Calculated properties

PBEsol predicts that AlB2-type TiB2 (No. 191) has an E_form of -1.13 eV per atom. When it is measured, the formation enthalpy is -305 kJ/mol (hexagonal).
r2SCAN gives A15 SnZr3 (No. 223) an E_form of -0.41 eV per atom.
PW91 gives MoWTaN3 (No. 156) (remark: doubtful: it includes the strain energy of another functional's geometry) an E_form of -0.72 eV per atom.
LDA predicts that ZrTi2C3 (No. 139) has an E_form of -0.85 eV per atom.
PBE gives dolomite MgCaC2O6 (No. 148) an E_form of -2.17 eV per atom. As measured, MgCaC2O6 (R-3) has a formation enthalpy of -2329 kJ/mol (dolomite, 298 K).
PET-OMat-S (machine-learned potential) predicts that Nb2ZrC (No. 194) has an E_form of -0.30 eV per atom.
PBEsol predicts that Al2CuIr (No. 123) has an E_form of -0.56 eV per atom.
r2SCAN predicts that CuZnO2 (I-42d) has an E_form of -1.06 eV per atom.